Calculated properties

At the GGA-PBE level, Ge2NiPd2PtSi2 in Pm (remark: doubtful: it includes the strain energy of another functional's geometry) shows a formation enthalpy of -0.46 eV atom⁻¹.
According to GGA-PBE, the (11-20) Cd2S2SeZn surface in P3m1 (4.1 Å slab) has an average distance from each atom to its closest neighbor of 2.402 Å, a separation of the film's two opposite outermost atomic planes of 2.791 Å and a shortest interatomic distance of 2.269 Å.
According to GGA-PBEsol, Al2LaO6Y in R32 has an ω_max(Γ) of the simulation cell of 746.6 cm⁻¹.
At the LDA level, the (11-20) ferroelectric LiNbO3 surface in R3c (7.8 Å slab) (remark: doubtful: it includes the strain energy of another functional's geometry) shows a surface energy σ of 1.55 J/m2.
At the GGA-PBE level, Pb substituting for Al (site 5 of 6) in GaAl6As7 in Cm (1 in 18) shows a calculated largest energy gap near the Fermi level of 0.636 eV and a calculated electronic gap between occupied and empty levels of 0.000 eV.
At the GGA-PBEsol level, GeHfO7Y2 in Cm shows a cell parameter a of 6.857 Å, a b lattice parameter of 9.258 Å, a c-axis lattice parameter of 5.270 Å, a mass density of 5.474 g/cm³, an average distance from each atom to its closest neighbor of 1.908 Å and a β (conventional cell) of 101.2 deg.
According to GGA-PBE, the (001) rock-salt AlAs surface (7.9 Å slab) has an electron work function of 4.72 eV.
According to SevenNet-0 (machine-learned potential), Fe3Ge2W3 in Pmmm (remark: doubtful: it relaxed to a cell whose proportions differ from the given one's by over 8%) has a Hill shear modulus of 27.41 GPa, an isotropic Young's modulus in the Voigt–Reuss–Hill (VRH) scheme of 78.96 GPa and an ω_max(Γ) of the simulation cell of 165.9 cm⁻¹.
At the GGA-PBE level, the (100) surface of TiZrO4 in P-421m (7.2 Å film) shows a surface energy σ of 0.85 J/m2.
At the GGA-PBE level, Ga_Al (q = 0) in AlAs4Ga3 in Cm (32-atom simulation cell) shows a calculated largest energy gap near the Fermi level of 0.380 eV and a calculated electronic gap between occupied and empty levels of 0.380 eV. Experimentally, Ga0.75Al0.25As (alloy, F-43m) has a band gap of 1.81 eV (film, 300 K, direct, reflectivity).
According to PW91, C2LaRe4Si2Y in Amm2 has an electronic DOS in a window of about ±0.4 eV centered on the Fermi energy of 0.527 states/eV per atom.
According to GGA-PBE, a (010) film of Fe3Co (about 8 Å thick ({110} on the underlying cubic axes), with Pd for the outermost Co) has an average distance from each atom to its closest neighbor of 2.429 Å, a height difference Δz between the highest and lowest atoms of 6.252 Å and a nearest-neighbour distance from a substitution site to the rest of the slab of 2.552 Å.
According to GGA-PBEsol, the (010) Ge2TaTi surface in Amm2 (6.0 Å slab) has an electronic DOS in a window of about ±0.2 eV centered on the Fermi energy of 0.914 states/eV per atom.
According to GGA-PBE, O_i (q = 0) in N8Si3Zr3 in R3 (28-atom supercell, referenced to the pure elements) (remark: doubtful: it includes the strain energy of another functional's geometry) has a ΔEf of -1.23 eV.
According to MEAM (force field), Pd_i (q = 0) in Pd (27-atom supercell, referenced to the pure elements) has a ΔEf of 7.10 eV.
According to PBE+D3(BJ), a sheet of Pt4SSe7 in Pm (thickness of 2 layers) has a calculated direct gap Eg,dir of 0.418 eV.